Compound	Symmetry	System	Theory	HSE06-BTE ⟨κl⟩ at 60 K [W/m-K]	Lowest principal lattice thermal conductivity (LTC) at 60 K from an HSE06 phonon BTE calculation [W/m-K]	max-to-min anisotropy ratio of the phonon thermal conductivity at 60 K from HSE06 BTE calculations	Average phonon linewidth-to-frequency ratio at 60 K from the Boltzmann transport equation with HSE06 [%]	Relative coherence contribution to the lattice thermal conductivity at 60 K (BTE, HSE06) [%]
BaMgSi	Pnma	temperature: 60	Boltzmann equation in the hybrid HSE06	28.17	19.17	1.75	0.22	0.11